First-principles data

r²SCAN run on amorphous InGaZnO_x (In/Ga/Zn molar ratio 2/1/1), In atom (bonded to 6 O at 2.05 to 2.53 Å), defect-free, quenched sample 8 (remark: such values missed their lab check, which had only other elements; a learned potential made the glass) finished: ¹¹⁵In quadrupole coupling C_Q (eQV_zz/h) = 360 MHz, electric-field-gradient (EFG) asymmetry η = 0.73